DFT results

At the PBEsol level, F diffusion along the Ir(111)/Ti-terminated TiN(111) coincidence interface (near-coincidence 16:13 cell, rotated through 13.9°, TiN layer under 0.8% and 0.8% in-plane strain) (remark: the same calculation in r2SCAN missed its lab check; an idealized interface; metastable, as the host can rebuild around the defect) shows an energy of the pair of substitutional F and a vacancy on Ir sites above the most stable state of F there of 0.97 eV.